First-principles data

| compound | symmetry | case | theory | remark | substitutional energy [eV] |
|---|---|---|---|---|---|
| Ti4C3O | No. 65 | germanium at the carbon position (Ge_C) (site 2 of 2), 1 out of 12 | OFR2 | doubtful: it includes the strain energy of another functional's geometry | 3.9 |